Simulation summary

When Mn$_{3}$Ir$_{7}$Si$_{6}$ (R$\bar{3}$m) is calculated with r2SCAN meta-GGA, the bulk modulus is 196 GPa.